Simulation summary

| formula | system | theory | remark | result |
|---|---|---|---|---|
| non-crystalline InGaZnO4 formed by cooling at 3 kelvin per picosecond | O atom (neighbours Ga at 1.84 Å (which has 4 O), Zn at 1.94 Å (4 O), In at 2.14 Å (6 O); 3.08 Å from the defect) at an O vacancy (charge +2; the missing O was bonded to 1 Ga and 2 Zn; nearest metals Ga at 2.0 Å, Zn at 2.1 Å, Zn at 2.7 Å, Ga at 3.1 Å and Ga at 3.1 Å) | r²SCAN | not checked against measurements; a learned potential made the glass; the structure isn't a minimum in HSE06; includes a lasting rearrangement of the glass; without the cell's charged background, about 0.2 eV higher per unit of positive charge; with the core hole its sign may differ | initial-state O 1s binding energy relative to the average for oxygen in the defect-free film -0.19 eV; O 1s BE shift (initial state only, same atom, defective minus pristine) -0.47 eV |
| reaction BClBr⁺(g) → BBr⁺(g) + Cl(g) | - | ωB97M-V//ωB97X-D3(BJ) | not checked against measurements | D(0 K) 6.08 eV |
| pair of neutral Si and Ir atoms in vacuum | lowest electronic state found, head-on collision, vs. center-of-mass energy | scalar-relativistic PBE0 | not checked against measurements | closest-approach distance at 1000 eV 0.570 Å; closest-approach distance at 3000 eV 0.3997 Å |
| gaseous Mo(NH2)(OH)F4 | - | ωB97X-D3(BJ) | - | dipole moment μ 3.71 D |
| wurtzite Al0.75Sc0.25N with Mg on 8.33% of the cation sites and Ti on 8.33% of the cation sites | stress-free, one quasi-random Al28Sc12Ti4Mg4N48 cell | r2SCAN+rVV10 | - | ε11^S (static, ⊥ c) 9.75; κ33 (static, fixed strain) 13.86 |
| a C dangling bond (backed by three Si) near the interface of SiO2 on 4H-SiC(11-20) | 0.8 Å into the 4H-SiC from interface 1, total charge 0, reaction: C• + H2 → C-H + H | LC-ωPBE | one path at one site in one model; the same calculation in HSE06 missed its lab check | forward reaction barrier 0.42 eV; ETS − EFS 0.63 eV; reaction energy (negative = exothermic) -0.21 eV |
| B at the Σ3 (112)[1-10] symmetric tilt grain boundary (coherent twin) in bcc Mo | interstitial segregant, 2.74 atoms/nm² of boundary | PBEsol + Landauer transport | the same calculation in r2SCAN missed its lab check on pure metals' clean boundaries; may not be converged | solute contribution to the specific grain boundary resistance 0.058 fΩ m²; AR 0.706 fΩ m²; mean electron reflectivity 46.7 %; area-normalized Landauer conductance 0.6609 ×10¹⁵ S/m² |
| asymmetric 46.8° grain boundary (1 -12 8)/(14 -3 2) (Σ19) in L12 Al3Sc | - | LAK + Landauer transport | the same calculation in r2SCAN missed its lab check on pure metals' clean boundaries | AR 1.73 fΩ m²; electron reflection coefficient R (mean), (1 -12 8) side incidence 49.7 %; electron reflection coefficient R (mean), (14 -3 2) side incidence 50.1 %; area-normalized Landauer conductance 0.2887 ×10¹⁵ S/m² |